- U$_{2}$SeS$_{3}$ (No. 166): r2SCAN+rVV10 net μ$_{spin}$ (SOC) 3.77 μB per formula unit
- ordered SrMg$_{2}$Ga$_{1.5}$Al$_{0.5}$ (No. 115): r2SCAN reflectivity at 450 nm 52 %, reflectivity at 550 nm 52 %, reflectivity at 633 nm 57 %, reflectivity at 650 nm 55 %